monoclinic BaAlNbO5 [C2/c, monoclinic], n-type carriers | HSE06 with spin–orbit coupling | S at carrier concentration 1e+18 cm⁻³ and T = 900 K: -808 μV/K | S at carrier concentration 1e+19 cm⁻³ and T = 900 K: -610 μV/K | S at carrier concentration 1e+20 cm⁻³ and T = 900 K: -411 μV/K | S at carrier concentration 1e+21 cm⁻³ and T = 900 K: -214 μV/K
baddeleyite TiO2, valence-band holes | HSE06 with spin–orbit coupling | S at carrier concentration 1e+18 cm⁻³ and T = 900 K: 800 μV/K | S at carrier concentration 1e+19 cm⁻³ and T = 900 K: 601 μV/K | S at carrier concentration 1e+20 cm⁻³ and T = 900 K: 404 μV/K | S at carrier concentration 1e+21 cm⁻³ and T = 900 K: 211 μV/K
orthorhombic MgZrN2 [Pnma, orthorhombic], valence-band holes | HSE06 with spin–orbit coupling | S at carrier concentration 1e+18 cm⁻³ and T = 900 K: 595 μV/K | S at carrier concentration 1e+19 cm⁻³ and T = 900 K: 398 μV/K | S at carrier concentration 1e+20 cm⁻³ and T = 900 K: 212 μV/K | S at carrier concentration 1e+21 cm⁻³ and T = 900 K: 94 μV/K
monoclinic LaGaTiO5 [C2/c, monoclinic], valence-band holes | r²SCAN with spin–orbit coupling | S at carrier concentration 1e+18 cm⁻³ and T = 900 K: 823 μV/K | S at carrier concentration 1e+19 cm⁻³ and T = 900 K: 625 μV/K | S at carrier concentration 1e+20 cm⁻³ and T = 900 K: 426 μV/K | S at carrier concentration 1e+21 cm⁻³ and T = 900 K: 230 μV/K
triclinic NbSe2Cl2 [P-1, triclinic], valence-band holes | r²SCAN with spin–orbit coupling (remark: The undoped crystal's own electrons and holes change the coefficient by 10 μV/K or more up to 10¹⁸ per cm³ at 900 K, and the second set's often at heavier doping and lower temperature too. Those values hang on the gap, and on giving electrons and holes the same relaxation time. r2SCAN usually makes a gap too narrow. HSE06 gives these bands a gap of 1.87 eV) | S at carrier concentration 1e+18 cm⁻³ and T = 900 K: 300 μV/K | S at carrier concentration 1e+19 cm⁻³ and T = 900 K: 543 μV/K | S at carrier concentration 1e+20 cm⁻³ and T = 900 K: 353 μV/K | S at carrier concentration 1e+21 cm⁻³ and T = 900 K: 150 μV/K
rhombohedral MgHgSeS [R3m, rhombohedral], valence-band holes | HSE06 with spin–orbit coupling | S at carrier concentration 1e+18 cm⁻³ and T = 900 K: 632 μV/K | S at carrier concentration 1e+19 cm⁻³ and T = 900 K: 439 μV/K | S at carrier concentration 1e+20 cm⁻³ and T = 900 K: 251 μV/K | S at carrier concentration 1e+21 cm⁻³ and T = 900 K: 110 μV/K
tetragonal Al2CS [P-4m2, tetragonal], n-type carriers | r²SCAN with spin–orbit coupling (remark: The undoped crystal's own electrons and holes change the coefficient by 10 μV/K or more up to 10¹⁸ per cm³ at 900 K, and the second set's often at heavier doping and lower temperature too. Those values hang on the gap, and on giving electrons and holes the same relaxation time. r2SCAN usually makes a gap too narrow. HSE06 gives these bands a gap of 1.18 eV) | S at carrier concentration 1e+18 cm⁻³ and T = 900 K: -419 μV/K | S at carrier concentration 1e+19 cm⁻³ and T = 900 K: -278 μV/K | S at carrier concentration 1e+20 cm⁻³ and T = 900 K: -111 μV/K
orthorhombic Cs2Li14Pb3O14 [Immm, orthorhombic], n-type carriers | r²SCAN with spin–orbit coupling | S at carrier concentration 1e+18 cm⁻³ and T = 900 K: -579 μV/K | S at carrier concentration 1e+19 cm⁻³ and T = 900 K: -382 μV/K | S at carrier concentration 1e+20 cm⁻³ and T = 900 K: -195 μV/K | S at carrier concentration 1e+21 cm⁻³ and T = 900 K: -56 μV/K